Simulation summary

formula & space group & case & theory & remark & result \\
\hline
trigonal HfTi3As2P2 & P3m1 & - & r2SCAN+rVV10+SOC & doubtful: it includes the strain energy of another functional's geometry & formation energy per atom -1.3 eV atom⁻¹ \\
tetragonal Sc2GaAl3N6 & P4mm & Y atom occupying a Sc lattice site (site 1 of 2), 1/8 substitution & r²SCAN & - & ΔE_sub 2.0 eV \\
layered perovskite distrontium ruthenate & - & N atom occupying an O lattice site (next to 1 Ru), 1/20 substitution & HSE06 & - & average DOS within approximately ±0.4 eV of the Fermi level 0.152 states/eV per atom \\
tetragonal YNi2Al2 & I4/mmm & - & PBEsol & - & cell volume per atom 16 Å³/atom \\
triclinic PbBiPO5 & P-1 & - & HSE06 & - & cell volume per atom 16 Å³/atom \\
monoclinic CuWO3F2 & P21/m & - & r²SCAN & - & largest local spin magnetic moment μ_spin 0.757 Bohr magnetons \\
trigonal LaAl2C2 & P-3m1 & - & r²SCAN & - & formation energy per atom -0.4 eV atom⁻¹ \\
SrCa2Pd2 & P4/mbm & neutral Pd vacancy, 30-atom cell, from the pure elements & SevenNet-l3i5 (machine-learned potential) & - & defect formation enthalpy ΔHf 1.3 eV \\
hexagonal barium iridate (BaIrO3) & P63mc & (10-10)-oriented surface, 9.9 Å thick layer & HSEsol & - & average DOS within approximately ±0.2 eV of the Fermi level 0.302 states/eV per atom \\
hexagonal La4NS3Cl3 & P63mc & Si atom occupying a N lattice site, 1/4 substitution & r²SCAN & - & total spin magnetic moment of the cell 1 Bohr magnetons; largest local spin magnetic moment μ_spin 0.383 Bohr magnetons \\
trigonal CsNa5Bi2 & P3m1 & - & SevenNet-l3i5 (machine-learned potential) & doubtful: it relaxed to a cell whose proportions differ from the given one's by over 8%; without LO-TO splitting & highest Γ-point phonon frequency 209 cm^-1 \\
MgAg2GeS4 & I-4 & - & DSH+SOC & - & calculated widest DOS gap near the Fermi level EF 3.024 eV; calculated gap between the highest occupied and lowest unoccupied levels 3.024 eV \\
Zr3O & - & (11-20)-cut slab, slab thickness of about 11 Å & PBEsol & - & calculated band-gap energy 0.0 eV \\
orthorhombic cadmium sulfide (CdS) & Pmmn & As atom occupying a S lattice site (site 1 of 2), 1/12 substitution & MACE-MPA-0 (machine-learned potential) & - & ΔE_sub 1.3 eV \\
tetragonal Cd8PS5Te2 & P-42m & pair in the far arrangement & r²SCAN & doubtful & total spin magnetic moment of the cell 0.480 Bohr magnetons; largest local spin magnetic moment μ_spin 0.146 Bohr magnetons \\
In5N4P & Cm & - & HSE06 & - & average DOS within approximately ±0.4 eV of the Fermi level 0.055 states/eV per atom \\